NbMnCoGa(110) (#216), film thickness 4.2 Å by PBEsol+SOC => electronic DOS in a window of about ±0.2 eV centered on the Fermi energy 1.094 states/eV per atom, maximum spin magnetic moment on a single atom 2.071 μ_B, maximum absolute local orbital moment 0.022 μ_B
La7Bi3N2(010) (#65), film thickness 12.7 Å by HISS => electronic DOS in a window of about ±0.2 eV centered on the Fermi energy 0.619 states/eV per atom